First-principles data

Crystal & Space group & Case & Functional & Calculated band gap [eV] \\
\hline
AcSCl & F-43m & (110) surface, 17.2 Å film & HSE06 & 4.21 \\
Ga₂AuLa₃(110) surface & P4/mmm & 10.6 Å thick layer & WC & 0.00 \\